Simulation summary

GaN, Li_Ga-Sc_Ga, charge -2, Cs symmetry, local vibrational mode: the 5th highest of 9, mostly of atoms other than the defect's Li, in a phonon gap
functional: r²SCAN
remark: its lab check passed, but had no case like this
isotope shift of the harmonic wavenumber (⁶Li in place of ⁷Li at the defect's Li): 0.2 cm-1
isotope shift of the harmonic wavenumber (¹⁵N in place of ¹⁴N at an N 2.03 Å from the defect's Li): -5.9 cm-1